First-principles data

MgLa2TiO6 (P21/c) by LDA -> calculated band gap 3.30 eV
ordered Zn0.5Cd0.5Te (No. 115) by LDA -> lattice constant a 4.357 Å, lattice constant c 6.220 Å, density 6.090 g/cm³, mean distance to the nearest neighbour 2.643 Å, shortest distance from Te to its first shell of neighbours 2.607 Å, longest distance from Te to its first shell of neighbours 2.750 Å
Li6SiWTe8 (No. 111), -0.8% biaxial strain in the (001) plane by PBE -> lattice constant a 6.618 Å, lattice constant c 13.15 Å, density 3.674 g/cm³, mean distance to the nearest neighbour 2.630 Å, shortest distance from Te to its first shell of neighbours 2.554 Å, longest distance from Te to its first shell of neighbours 2.859 Å
YSc5N6 (No. 164), -1.2% biaxial strain in the (0001) plane by PET-OMAD-S (machine-learned potential) -> energy relative to the unstrained cell 4.927 meV/atom, mean in-plane stress, positive in tension -5.722 GPa